{"formula": "a shorted capacitor of polar (Pca21) Hf0.5Zr0.5O2 (001) between Mo(110) electrodes", "case": "8 cation planes thick, ordered alloy, bcc Mo strained to fit the film, abrupt single-domain model, polarization counted from cubic fluorite, with 1/2 N added for each outermost cation at its top interface, polarized away from the top interface", "xc": "LDA on r2SCAN+rVV10 geometries", "remark": "not checked against measurements", "change in the top electron barrier on going from the stoichiometric to the off-stoichiometric interface [eV]": -0.11}
{"formula": "ferroelectric Pca2_1 Hf0.5Zr0.5O2(001) film sandwiched between W(110) electrodes under short-circuit conditions", "case": "8 cation planes thick, ordered alloy, bcc W strained to fit the film, abrupt single-domain model, polarization counted from cubic fluorite, with 1/2 O removed and 1/2 N added for each outermost cation at its top interface, polarized toward the top interface", "xc": "PBEsol on r2SCAN+rVV10 geometries", "remark": "not checked against measurements", "change in the top electron barrier on going from the stoichiometric to the off-stoichiometric interface [eV]": -0.60}
{"formula": "a shorted capacitor of polar (Pca21) Hf0.5Zr0.5O2 (111) between Ru(0001) electrodes", "case": "6 cation planes thick, ordered alloy, hcp Ru strained to fit the film, abrupt single-domain model, polarization counted from cubic fluorite, with 1/2 F added for each outermost cation at its top interface, polarized toward the top interface", "xc": "RPBE on r2SCAN+rVV10 geometries", "remark": "not checked against measurements", "change in the top electron barrier on going from the stoichiometric to the off-stoichiometric interface [eV]": 0.11}